First-principles data

Crystal  Symmetry  System  Method  Remark  Result
ZrNb2Mo3Co7  R3m, #160  -  DFT-r2SCAN  -  total magnetic moment per atom 0.90 μB/atom
1T-tantalum(IV) selenide  -  biaxially strained by -1.5% in the (0001) plane  DFT (LDA)  without LO-TO splitting  highest optical phonon frequency at Γ 275 cm-1